Simulation summary

Task: estimate the r2SCAN+rVV10 result for the etch step (*Ge)2GeF2 + Br(g) → (*Ge)GeBrF2 + *Ge• (Br• breaking the Ge-Ge back bond; once the site has reacted with 1 F2) on F-terminated Ge(100)-(2×1), one F per dimer atom (periodic surface cell, 1.28 nm² in area) (remark: not checked against measurements; a structure isn't fully relaxed; its electronic state is in doubt; without the halogen atom's spin-orbit coupling).
Answer: reaction energy from the separated reactants to the product -1.33 eV

Q: What does r2SCAN-D4/SMD//B3LYP-D4 give for the aqueous reaction HF + H16GeOSi9 (SMILES O[Si]12[SiH2][SiH]3[SiH2][SiH]([SiH2][SiH]([SiH2]3)[GeH2]1)[SiH2]2) → H17FGeOSi9 (SMILES O[Si]1(F)[SiH2][SiH]2[SiH2][SiH]([GeH3])[SiH2][SiH]([SiH2]2)[SiH2]1) (in pure water, 1 M undissociated molecules, continuum solvation only) (remark: checked against only a few measurements; the continuum hydrates HF too weakly)?
A: The ΔG<sub>rxn</sub> at 25 °C is -70.8 kJ/mol.

Task: estimate the r2SCAN+rVV10 result for a single W adatom on Mo(110) covered by one pseudomorphic Ru layer (remark: probably depends on the cell's size; the added element's arrangement is assumed).
Answer: nearest-neighbour distance to Ru at the preferred adsorption site 2.38 Å, adatom z coordinate at its ground-state site, with the clean surface's topmost atom at z = 0 1.35 Å, Bader charge at the preferred adsorption site 0.45 e and absolute Hirshfeld spin moment of the adatom at its most stable site 0.00 μB

Q: What does HSE06 give for the O–P complex (O<sub>i</sub>–P<sub>Ge</sub>) in zinc blende Si<sub>0.5</sub>Ge<sub>0.5</sub> in F-43m (an ordered alloy, charge 0, spin 1/2, about Cs symmetry, nucleus: Si with 1 P at 2.32 Å and 3 Ge at 2.37 to 2.41 Å, 2.32 Å from the atom with the most spin, mean of 2 alike) (remark: this charge is never the stable one; probably depends on the cell's size; sensitive to the k-mesh; the isotropic part lacks core polarization)?
A: The ²⁹Si HFC A<sub>xx</sub> (principal value of smallest magnitude) is -60.8 MHz, the ²⁹Si hyperfine parameter A<sub>2</sub> (principal values ordered by magnitude) is -61.1 MHz and the ²⁹Si principal hyperfine coupling constant of largest magnitude is -78.0 MHz.